SOGGA11 gives a Sb-for-Mn substitution (Sb_Mn) in CsMnAs in P4/nmm, tetragonal (on 1 of 8 sublattice sites) (remark: doubtful: it includes the strain energy of another functional's geometry) a substitutional energy of 1.58 eV.